Simulation summary

α-cristobalite SiO2(101) with 4.9 single silanols per nm², etch step (*O)3Si(NH2) + HF(g) + H2O(g) → (*O)2SiF(NH2) + *OH + H2O(g) (HF breaking the Si-O back bond, with H2O as the proton's relay), 1.63 nm² cell by HSE06-D3(BJ)//r2SCAN+rVV10 (remark: not checked against measurements) → co-adsorption energy of both molecules before reaction (negative if bound) -1.27 eV, reaction energy (from the separated reactants to the separated products) 0.30 eV, reaction energy (from the separated reactants to the separated products, at the best site found) -0.36 eV, reaction energy (from the separated reactants to the adsorbed products, before desorption) -0.18 eV